Calculated properties

Compound  Symmetry  Functional  Result
CaIr2SiGe  I4mm, no. 107  GGA-PBEsol  electronic DOS in a window of about ±0.2 eV centered on the Fermi energy 0.279 states/eV per atom; modulus of rigidity (Hill average) 85.25 GPa; VRH-averaged elastic modulus E 213.6 GPa; second-order elastic constant C11 273.9 GPa; second-order elastic constant C12 108.6 GPa; second-order elastic constant C13 79.69 GPa
antiperovskite Lu3InN  Pm-3m, no. 221  r²SCAN  electronic DOS in a window of about ±0.2 eV centered on the Fermi energy 0.379 states/eV per atom; direction-averaged Drude plasma frequency 3.380 eV; (ρλ)_avg over directions 21.13 10⁻¹⁶ Ω m²